In_Al defect near the interface between amorphous Al2O3 and the amorphous InGa3Zn2O8 beneath it, site in the amorphous Al2O3 film, 2.3 Å off interface 2, CN = 4 (O); TASK (remark: one site in one model; the glass itself may hold the carrier; involves a charge at which the stack's own anions bond to each other; the same calculation in HSE06 missed its lab check); (+2/0) charge transition level above the a-InGa3Zn2O8 VBM: 0.24 eV
an O vacancy with added S near the interface of amorphous HfO2 on amorphous InGa3Zn2O8, 0.2 Å into the amorphous HfO2 from interface 1; HSE (remark: one site in one model; one charge is only metastable; the glass itself may hold the carrier; the passivant doesn't stay bonded at the defect; includes a wider rearrangement of the stack; an unsure charge correction; this method missed its lab check); (+6/+5) charge transition level above the a-InGa3Zn2O8 VBM: 3.29 eV